[r²SCAN] LaSi5 [#12]: mean Bader charge (La) = 1.48 e, mean Bader charge (Si) = -0.30 e
[r²SCAN] Ca2Ag3Zn [Fmmm]: mean Bader charge (Ca) = 1.40 e, mean Bader charge (Ag) = -0.82 e, mean Bader charge (Zn) = -0.34 e
[r²SCAN] Tc2Ra3O8 [#166]: mean Bader charge (Ra) = 1.67 e, mean Bader charge (Tc) = 2.10 e, mean Bader charge (O) = -1.15 e
[r²SCAN+rVV10] Te6O11Br2 [Cmcm]: mean Bader charge (Te) = 2.43 e, mean Bader charge (Br) = -0.60 e, mean Bader charge (O) = -1.22 e
[r²SCAN+U] TiPuF7 [#4]: mean Bader charge (Pu) = 2.43 e, mean Bader charge (Ti) = 2.60 e, mean Bader charge (F) = -0.72 e
[r²SCAN+rVV10] K3Ag3HgBr8 [R-3m]: mean Bader charge (K) = 0.83 e, mean Bader charge (Ag) = 0.54 e, mean Bader charge (Hg) = 0.76 e, mean Bader charge (Br) = -0.61 e
[r²SCAN] Cu3ZnGa [Cmcm]: mean Bader charge (Cu) = -0.12 e, mean Bader charge (Zn) = 0.19 e, mean Bader charge (Ga) = 0.16 e
[r²SCAN+rVV10] C13H6F4I2N2S [#2]: mean Bader charge (C) = 0.29 e, mean Bader charge (H) = 0.21 e, mean Bader charge (N) = -1.33 e, mean Bader charge (S) = -0.11 e, mean Bader charge (I) = 0.22 e, mean Bader charge (F) = -0.68 e
[r²SCAN] Mn2LaAs2 [#139]: mean Bader charge (La) = 1.50 e, mean Bader charge (Mn) = 0.68 e, mean Bader charge (As) = -1.43 e
[r²SCAN+U+rVV10] Re2FeO8 [#12]: mean Bader charge (Fe) = 1.65 e, mean Bader charge (Re) = 2.96 e, mean Bader charge (O) = -0.95 e
[r²SCAN] GaZnY2 [#225]: mean Bader charge (Y) = 1.46 e, mean Bader charge (Zn) = -1.21 e, mean Bader charge (Ga) = -1.70 e
[r²SCAN] Y3BSe2 [#70]: mean Bader charge (Y) = 1.77 e, mean Bader charge (B) = -2.39 e, mean Bader charge (Se) = -1.47 e